First-principles data

With r2SCAN, we obtain for RhAg3Zn4 (P4/mmm) a reflectivity (450 nm) of 53 %, a reflectivity (550 nm) of 68 %, a reflectivity (633 nm) of 77 % and a reflectivity (650 nm) of 78 %. Calculations on PbFeZr(PO4)3 (R3c) with r²SCAN+U yield an absolute value of the nuclear quadrupole coupling constant of zirconium of 1.16 MHz, a highest Zr NQR frequency of 0.347 MHz, an EFG V_zz (P) of -0.47 ×10²¹ V/m² and a phosphorus electric field gradient (EFG) asymmetry parameter of 0.99. Calculations on Zr3RuIr2 (Cmmm) with r2SCAN yield an interband part of Im ε(ω) at a photon energy of 3 eV of 17 and an interband part of Im ε(ω) at a photon energy of 5 eV of 13. With r²SCAN shifted to the HSE06 gap, we obtain for LiSr2NTe (P4/mmm) a calculated offset of the absorption onset above the band gap of 0.03 eV, a direct absorption onset at α = 10 μm⁻¹ of 2.82 eV, a linear absorption coefficient (direct transitions, 589 nm) of 2.4 per μm and a photovoltaic efficiency limit of a 0.5 μm film from direct optical transitions of 27.2 %. With r2SCAN, we obtain for Ta6NbPd (Cmmm) a real part ε_1 of the complex permittivity for 633 nm light of -13 and an ε_2 at 633 nm of 24. With r2SCAN, we obtain for ordered Hf0.5Zr0.5NiGe2 (P4mm) a calculated E_gap with SO coupling of 0.00 eV. With r2SCAN, we obtain for TaIrGa (P-6m2) a (ρλ)_max (worst transport axis) of 16.5 ×10⁻¹⁶ Ω m². Calculations on Tl2MgGeCl6 (R-3) with HSE06 yield a calculated band-gap energy of 4.2 eV. With r²SCAN + spin-orbit coupling, we obtain for Ag2PdF6 (P42/mnm) a spin-splitting energy ΔE (VB) of 0.00 meV, a linear spin-splitting coefficient for holes of 0.00 eV Å, a spin splitting Δ_CB of 0.00 meV and a conduction-band spin-splitting coefficient α of 0.00 eV Å. Calculations on BiCuO2 (P63/mmc) with r²SCAN shifted to the HSE06 gap + spin-orbit coupling yield a calculated offset of the absorption onset above the band gap of 1.22 eV, a direct absorption onset at α = 10 μm⁻¹ of 3.08 eV, a linear absorption coefficient (direct transitions, 589 nm) of 0.00 per μm and a photovoltaic efficiency limit of a 0.5 μm film from direct optical transitions of 6.0 %. With r²SCAN+rVV10, we obtain for ordered BaI0.5Cl1.5 (P-4m2) an electron DOS effective mass of 1.8 m₀, a conduction-band effective DOS at 300 K of 6e+19 cm⁻³, an energy difference between the first and second conduction bands of 0.00 eV, a hole effective mass m_p* of 1.3 m₀, a m*_DOS,h of 5.3 m₀ and a valence band effective density of states N_v at 300 K of 3e+20 cm⁻³. Calculations on ditungsten nitride (P63/mmc) with r2SCAN (remark: metallic, and in good metals electrons carry most of the heat) yield a carrier thermal conductivity at 300 K according to the Wiedemann–Franz law of 33 W/m·K, a B/G ratio of 2.66, a v_l of 5.68 km/s, a transverse sound velocity of 2.84 km/s, a Debye sound velocity v_D of 3.19 km/s, a characteristic Debye temperature Θ of 413 K and a minimum lattice thermal conductivity of 1.2 W/m·K. Calculations on CmSbS (P4/nmm) with r2SCAN yield an enthalpy of formation of -1.6 eV per atom. Calculations on Mg2FeIrO6 (R3) with r²SCAN+U yield an elastic constant C11 of 308 GPa, an elastic constant C12 of 133 GPa, an elastic constant C13 of 123 GPa, an elastic constant C33 of 268 GPa, an elastic constant C44 of 87.5 GPa and an elastic constant C14 of 5.2 GPa. Calculations on Rb3BaMn2F9 (P-3m1) with r²SCAN+U yield an enthalpy of formation of -3.2 eV per atom. With r²SCAN+rVV10, we obtain for Cs2SrGeCl6 (Fm-3m) an electron DOS effective mass of 1.6 m₀, a conduction-band effective DOS at 300 K of 5.1e+19 cm⁻³, an energy difference between the first and second conduction bands of 0.34 eV, a hole effective mass m_p* of 0.99 m₀, a m*_DOS,h of 2.3 m₀ and a valence band effective density of states N_v at 300 K of 8.8e+19 cm⁻³. Calculations on Y3RhPt2Al2Sn (Amm2) with r2SCAN yield a reflection dip wavelength λ_dip of 480 nm and a reflectance R(λ_dip) of 45 %. Calculations on LaW2Si2C (P4/mmm) with r2SCAN yield an elastic constant C11 of 435 GPa, an elastic constant C12 of 88.9 GPa, an elastic constant C13 of 86.6 GPa, an elastic constant C33 of 307 GPa, an elastic constant C44 of 102 GPa and an elastic constant C66 of 114 GPa. Calculations on FePd6Pt3 (P21/m) with r2SCAN yield a free-carrier plasma frequency of 3.94 eV, an rms Fermi velocity ⟨v_F²⟩^(1/2) of 2.90 ×10⁵ m/s, a ρ·λ of 12.2 ×10⁻¹⁶ Ω m², a smallest principal plasma frequency of 3.75 eV, a largest principal plasma frequency of 4.21 eV and a resistivity × MFP along the best axis of 10.7 ×10⁻¹⁶ Ω m². Calculations on Ba4Rh3NbO12 (R-3m) with r2SCAN yield a B/G ratio of 2.27, a v_l of 5.63 km/s, a transverse sound velocity of 2.97 km/s, a Debye sound velocity v_D of 3.32 km/s, a characteristic Debye temperature Θ of 413 K and a minimum lattice thermal conductivity of 1.1 W/m·K. With r2SCAN, we obtain for FrCuGaF6 (Imma) a net magnetization of 0.0 Bohr magnetons per atom. Calculations on Cs3PdH7 (P4/mbm) with r2SCAN yield an average Cs Bader charge of 0.80 e, an average Pd Bader charge of 0.20 e and an average H Bader charge of -0.37 e. Calculations on SrMgInSn2 (I-4m2) with r2SCAN yield a DOS at E_F with SOC of 0.30 per eV per atom. With r2SCAN, we obtain for Ca4Mg3 (R-3) a N(E_F) of 0.92 per eV per atom.